ordered Cd0.5Zn0.5Se in #31, F_Se center, 2a (0, 0.1, 0.61) by r2SCAN+rVV10 with HSE06 band edges → transition level above valence band (+1/-1) 1.42 eV, transition level below conduction band (+1/-1) 0.43 eV
stannite Cu2CdGeSe4 in #121, In_Cd center by HSE06 → transition level above valence band (+1/0) 0.85 eV, transition level below conduction band (+1/0) 0.00 eV